* a-GaZnO (Ga:Zn = 1:5), Ga atom (neighbours O at 1.83, 1.84, 1.84 and 1.89 Å; nearest metal Zn at 2.92 Å), melt-quench model no. 4, without defects: DFT (r2SCAN) (remark: not checked against measurements; a learned potential made the glass) ΔEB(Ga 1s, initial state) with respect to the pristine-film Ga average -0.04 eV
* amorphous form of Ga2O3, Ga atom (bonded to 5 O; 1.99 Å from the defect) at an O vacancy (charge +2; the missing O was bonded to 3 Ga; nearest metals Ga at 1.4 Å, Ga at 2.0 Å, Ga at 2.3 Å, Ga at 2.7 Å and Ga at 3.3 Å): DFT (r2SCAN) (remark: not checked against measurements; a learned potential made the glass; without the cell's charged background, about 0.2 eV higher per unit of positive charge; with the core hole its sign may differ) ΔEB(Ga 1s, initial state) with respect to the pristine-film Ga average -0.18 eV, Ga 1s BE shift (initial state only, same atom, defective minus pristine) -0.15 eV
* amorphous Ga-Zn oxide (Ga:Zn = 1:2), Ga atom (bonded to 4 O; 3.34 Å from the defect) at interstitial H (charge +1; as a hydroxyl; nearest metals Zn at 2.4 Å, Zn at 2.5 Å, Zn at 2.6 Å, Zn at 3.2 Å and Zn at 3.2 Å): DFT (r2SCAN) (remark: not checked against measurements; a learned potential made the glass; without the cell's charged background, about 0.2 eV higher per unit of positive charge; with the core hole its sign may differ) ΔEB(Ga 1s, initial state) with respect to the pristine-film Ga average 0.04 eV, Ga 1s BE shift (initial state only, same atom, defective minus pristine) 0.09 eV
* a-InGaO (In:Ga = 1:5), Ga atom (bonded to 5 O; 3.54 Å from the defect) at an O vacancy (charge +2; the missing O was bonded to 1 In and 2 Ga; nearest metals Ga at 2.1 Å, In at 2.3 Å, Ga at 3.1 Å, Ga at 3.5 Å and In at 3.6 Å): DFT (r2SCAN) (remark: not checked against measurements; a learned potential made the glass; without the cell's charged background, about 0.2 eV higher per unit of positive charge; with the core hole its sign may differ) ΔEB(Ga 1s, initial state) with respect to the pristine-film Ga average 0.06 eV, Ga 1s BE shift (initial state only, same atom, defective minus pristine) 0.10 eV